Simulation summary

According to r²SCAN+rVV10, tetragonal La-Au-Bi compound LaAuBi2 (space group P4/nmm) has a plasma frequency of 4.44 eV, an rms band velocity at the Fermi level of 7.64 ×10⁵ m/s, an interconnect figure of merit ρλ of 22.5 ×10⁻¹⁶ Ω m², an ω_p,min of 2.72 eV, a maximum plasma frequency of 5.09 eV and a ρλ along the most favorable axis of 18.6 ×10⁻¹⁶ Ω m². According to DFT-r2SCAN, orthorhombic Ba4La4Cu4O9(BO3)3 (space group Pmm2) has a magnetic moment per atom of 0.00 μB/atom. At the DFT-r2SCAN level, monoclinic FeOsTe4 (iron osmium telluride) (space group P2/m) shows a ΔE_hull of 23 meV per atom, a cohesive energy of the solid of 3.74 eV atom⁻¹, a density of 9.39 g/cc and a ΔE_f with SOC of -0.083 eV atom⁻¹. At the DFT-r2SCAN level, LaPtZnGa2 (space group Imm2) shows a bulk resistivity times mean free path along the axis where the product is largest of 18.6 ×10⁻¹⁶ Ω m².